DFT results

DFT-LDA run on TiSn2S6 (P-3m1), at 3 GPa (remark: doubtful: the gap is so narrow that the bands may be crossed or inverted) finished: calculated band gap = 0.12 eV